Computed values

HSE06+BSE run on MgSb4O8 [P-1, #2] finished: median optical transition energy E_med = 5.323 eV
PBEsol run on BaSrP2O6 [Cm, #8] finished: median optical transition energy E_med = 5.997 eV
G0W0+BSE run on NiAs-type BaO [P63/mmc, #194], biaxial ε_∥ = -0.8%, (11-20) plane finished: median optical transition energy E_med = 7.090 eV
rev-vdW-DF2 run on In2CaF4 [I4/mmm, #139] finished: median optical transition energy E_med = 3.316 eV
N12 run on LuPO4 [I41/amd, #141], same cell size and shape as LuSbO4 finished: median optical transition energy E_med = 9.966 eV
HSE06+BSE run on BiCl3 [Pmmn, #59] finished: median optical transition energy E_med = 5.948 eV
r²SCAN run on CuGaSnSe4 [Imma] finished: median optical transition energy E_med = 3.768 eV
WC run on RbAgSiCl6 [P312, #149], at 4 GPa finished: median optical transition energy E_med = 9.138 eV